Calculations on the reaction N-H* + Ni(acac)2 → N-Ni(acac)* + Hacac (first ligand exchange) on β-Si3N4(0001) with 6.0 surface NH2 and 6.0 surface NH species per square nanometre (in-plane supercell area 1.50 nm²) with transition-state theory on ωB97M-V//r2SCAN+rVV10 (remark: r2SCAN+rVV10 missed its lab check on barriers; a spin crossing wasn't calculated; the products lie above the transition state) yield a common logarithm of the rate constant in s⁻¹ for the adsorbed reactant to cross the barrier at 100 °C of -11.7, a common logarithm of the rate constant in s⁻¹ for the adsorbed reactant to cross the barrier at 200 °C of -6.5, a common logarithm of the rate constant in s⁻¹ for the adsorbed reactant to cross the barrier at 300 °C of -3.1 and a common logarithm of the rate constant in s⁻¹ for the adsorbed reactant to cross the barrier at 400 °C of -0.7. With transition-state theory on HSE06-D3(BJ)//r2SCAN+rVV10, we obtain for the reaction SiH2Cl* → SiH2* + Cl* (decomposition of an adsorbed fragment; the group's Cl moves to a surface Si atom that is three or more bonds from its site, and its Si atom bonds to a surface Si atom that is two bonds from its site) at the two atoms of one dimer (Si-SiH2Cl and Si-Cl) on otherwise unpassivated Si(001)-(2×1) (in-plane supercell area 2.36 nm²) (remark: r2SCAN+rVV10 missed its lab check on barriers; a state with two lone dangling bonds may have a lower, spin-polarized form; the reference surface relaxed to a lower form) a log10 k (k in s⁻¹) at 400 °C of 7.7, a log10 k (k in s⁻¹) at 600 °C of 8.6 and a log10 k (k in s⁻¹) at 800 °C of 9.2.